1. tetragonal HfO2 (hafnium(IV) oxide) (space group #137), Cr incorporated on the Hf sublattice (Cr_Hf): DD-RSH-CAM (remark: this charge state isn't settled) d_NN(Cr–O) at q = -1 1.95 Å, chromium displacement from the lattice site in the -1 charge state 0.35 Å, d_NN(Cr–O) at q = -2 2.08 Å, chromium displacement from the lattice site in the -2 charge state 0.21 Å, d_NN(Cr–O) at q = -4 2.05 Å, chromium displacement from the lattice site in the -4 charge state 0.30 Å
2. beta-gallium sesquioxide, interstitial Cr atom (Cr_i): HSE06 d_NN(Cr–O) at q = +4 1.77 Å, d_NN(Cr–O) at q = +3 1.89 Å, d_NN(Cr–O) at q = +2 1.89 Å, d_NN(Cr–O) at q = +1 1.90 Å, d_NN(Cr–O) at q = 0 1.96 Å
3. rhombohedral ZnInGaO4 (IGZO) (space group #160), Cr incorporated on the Zn sublattice (Cr_Zn): r²SCAN d_NN(Cr–O) at q = +4 1.66 Å, chromium displacement from the lattice site in the +4 charge state 0.11 Å, d_NN(Cr–O) at q = +3 1.70 Å, chromium displacement from the lattice site in the +3 charge state 0.05 Å, d_NN(Cr–O) at q = +2 1.80 Å, chromium displacement from the lattice site in the +2 charge state 0.15 Å
4. rhombohedral BaTiO3 (space group R3m), Cr on Ba's site: HSE06 d_NN(Cr–O) at q = +4 1.52 Å, chromium displacement from the lattice site in the +4 charge state 1.26 Å, d_NN(Cr–O) at q = +3 1.52 Å, chromium displacement from the lattice site in the +3 charge state 1.21 Å, d_NN(Cr–O) at q = +1 1.84 Å, chromium displacement from the lattice site in the +1 charge state 1.02 Å